Calculated properties

## barium tin telluride (BaSn2Te3) (Pmc2_1), (110) facet, 8.2 Å thin film
HSE06 results
ionization energy: 4.6 eV

## nickel rhenium oxide (NiRe2O8) (P-3m1), isolated sheet, 1L nanosheet
vdW-DF2 results
ionization energy: 7.8 eV

## Li2Nb2Se3S (P3m1), (11-20) surface, 8.6 Å film
PBEsol results
ionization energy: 4.3 eV

## potassium zinc antimonide (KZnSb) (P-6m2), (11-20) facet, 11.2 Å thin film
r²SCAN results
ionization energy: 3.8 eV